DFT results

[HSE06 + spin-orbit coupling] Cs1 Na1 S1 (space group P4/nmm), electrons as charge carriers: Seebeck coefficient (1e+18 cm⁻³ doping, 300 K) = -410 uV/K, Seebeck coefficient (1e+19 cm⁻³ doping, 300 K) = -236 uV/K, Seebeck coefficient (1e+20 cm⁻³ doping, 300 K) = -108 uV/K, Seebeck coefficient (1e+21 cm⁻³ doping, 300 K) = -23 uV/K
[DFT (r2SCAN)] Ba1 O8 P2 Sn1 (space group P-3), evaluated at temperature T = 600 K: lattice component of thermal conductivity (κ_l) = 1.4 W m-1 K-1, lattice contribution to thermal conductivity in the isotopically pure limit = 1.4 W m-1 K-1, lattice thermal conductivity of a polycrystal with 100 nm grains = 1.2 W m-1 K-1, lattice thermal diffusivity = 0.52 mm²/s, volumetric heat capacity at constant volume = 2.63 MJ/(m³ K), anharmonic linewidth/frequency (heat-capacity-weighted, %) = 6.7
[DFT (r2SCAN)] Ba3 Ir1 O6 Y1 (space group R-3c), evaluated at temperature T = 300 K: lattice component of thermal conductivity (κ_l) = 5.9 W m-1 K-1, lattice contribution to thermal conductivity in the isotopically pure limit = 5.9 W m-1 K-1, lattice thermal conductivity of a polycrystal with 100 nm grains = 4.1 W m-1 K-1, lattice thermal diffusivity = 2.7 mm²/s, volumetric heat capacity at constant volume = 2.18 MJ/(m³ K), anharmonic linewidth/frequency (heat-capacity-weighted, %) = 1.7
[HSE06 + spin-orbit coupling] Sr3ZnO4 (space group Cmmm), electrons: Seebeck coefficient (1e+18 cm⁻³ doping, 600 K) = -444 uV/K, Seebeck coefficient (1e+19 cm⁻³ doping, 600 K) = -251 uV/K, Seebeck coefficient (1e+20 cm⁻³ doping, 600 K) = -92 uV/K
[DFT (r2SCAN)] S3 Sn1 Sr1 (space group Pnma): Sr-projected mean phonon frequency = 104 cm^-1, Sn-projected mean phonon frequency = 134 cm^-1, S-projected mean phonon frequency = 227 cm^-1
[r²SCAN+rVV10] BaSrMgBi2 (space group Cmc21), at 600 K: frequency below which phonons contribute 50% of κ_L = 31 cm^-1, frequency below which phonons contribute 90% of κ_L = 75 cm^-1
[HSE06 + spin-orbit coupling] BaAg2GeSe2S2 (space group C2), holes: maximum S²σ/τ at 300 K = 2.8 ×10¹⁰ W/(m K² s), maximum S²σ/τ at 600 K = 7.7 ×10¹⁰ W/(m K² s), maximum S²σ/τ at 900 K = 14 ×10¹⁰ W/(m K² s)
[r²SCAN+rVV10] ordered In0.875Al0.125P (space group F-43m) (remark: without LO-TO splitting): highest optical phonon frequency at Γ = 383 cm^-1